DFT results

rev-vdW-DF2 predicts that the band of the antisymmetric Si-O stretch of O bonded to two Si (mixed with the Si-O stretch of OH bonded to Si; bend of OH bonded to Si; the lower in wavenumber of 2 such; 2 modes per cell) at the reacting site after the step O-H* + O-Si(nPr)Cl2* → (O)2Si(nPr)Cl* + HCl (earlier: Si(nPr)Cl3 binds at O-H and loses Cl as HCl) on OH-terminated amorphous SiO2 (4.1 OH nm⁻²) (1.5 nm² cell) (remark: one small patch, and a learned potential made the glass; the product may have lower forms) has a ⟨d⟩ of the stretching bonds of 1.666 Å.